substitutional Mn on Ru sites at the Σ3 (112)[1-10] STGB in CsCl-structured RuAl, 2.29 solute atoms per nm² by LDA + Landauer transport (remark: the same calculation in r2SCAN missed its lab check on pure metals' clean boundaries; what a magnetic solute adds depends strongly on the functional; may not be converged) -> spin-up resistance-area product 1.76 fΩ m², spin-down RA product 1.86 fΩ m²
Co at the Σ5 (210)[001] symmetric tilt grain boundary in fcc Cu, substituting for Cu, 7.0 solute atoms per nm² by r²SCAN + Landauer transport (remark: this method missed its lab check on pure metals' clean boundaries; the solute hardly binds there; the solute's site lies off the boundary plane; the functionals differ widely on the added resistance; what a magnetic solute adds depends strongly on the functional) -> spin-up resistance-area product 0.318 fΩ m², spin-down RA product 0.827 fΩ m²